When Pr(0001) [P63/mmc] on a HfB2(0001) [P6/mmm] substrate is calculated with r2SCAN+rVV10, the work of separation (WoS) is 4.58 J m-2, the shortest distance across the interface is 2.73 Å and the work function of Pr minus that of HfB2 is -2.85 eV.

When I4/mcm Ta5Si3(101) on P6/mmm SrAg5(11-21) is calculated with r2SCAN+rVV10, the work of separation (WoS) is 2.63 J m-2, the shortest distance across the interface is 2.53 Å and the work function of Ta5Si3 minus that of SrAg5 is 0.537 eV.